Simulation summary

crystal & space group & system & method & remark & A$_{iso}$(¹³C) [MHz] & ¹³C anisotropic hyperfine parameter b (A∥ = a + 2b) [MHz] \\
\hline
3C-SiC & F$\bar{4}$3m & complex of an interstitial H atom and a C vacancy, 3C polytype, charge 0, spin 1/2, about C2v symmetry, nucleus: C with 4 Si at 1.89 Å, 1.89 Å from the atom with the most spin, mean of 2 alike & r2SCAN on HSE06 geometries & in a test radical the isotropic part was over 25% off the all-electron value & 31.1 & 4.62 \\